Calculated properties

Crystal; Symmetry; Theory; Result
orthorhombic FMoO; Pmn21; r²SCAN+U; formation energy per atom -2.27 eV per atom
triclinic B8CaN4O7; P1; r2SCAN; magnetic moment per atom 0.00 μB per atom